Calculated properties

Q: What does HSE give for Ca3Zn2CdS3Se3 [Cm, monoclinic]?
A: The E_f is -1.40 eV atom⁻¹.